First-principles data

tetragonal AgZn₂GaS₄ in I-4, no. 82, light: lamp, lifetime: 1, gap: HSE06, bands: semilocal by a photovoltaic cell's simulation (drift-diffusion, with HSE06's gap and AMSET on r2SCAN's bands) → cell efficiency under the lamp 5.27 %, open-circuit voltage under the lamp 1.40 V, short-circuit current per watt under the lamp 46 mA/W, fill factor under the lamp 82 %
cadmium tin diphosphide chalcopyrite by a photovoltaic cell's simulation (drift-diffusion, with HSE06's gap and AMSET on r2SCAN's bands) → cell efficiency under the lamp 10.44 %, fill factor under the lamp 64 %, short-circuit current per watt under the lamp 441 mA/W, open-circuit voltage under the lamp 0.37 V
orthorhombic LiNb₆Cl₁₉ in Pmma, no. 51 by a photovoltaic cell's simulation (drift-diffusion, with HSE06's gap and AMSET on r2SCAN's bands) → cell efficiency under the lamp 14.7 %, fill factor under the lamp 70 %, short-circuit current per watt under the lamp 331 mA/W, open-circuit voltage under the lamp 0.63 V
zinc-blende Ge₀.₅Si₀.₅ by a photovoltaic cell's simulation (drift-diffusion, with HSE06's gap and AMSET on r2SCAN's bands) → cell efficiency under the lamp 0 %, fill factor under the lamp 30 %, short-circuit current per watt under the lamp 17 mA/W, open-circuit voltage under the lamp 0.04 V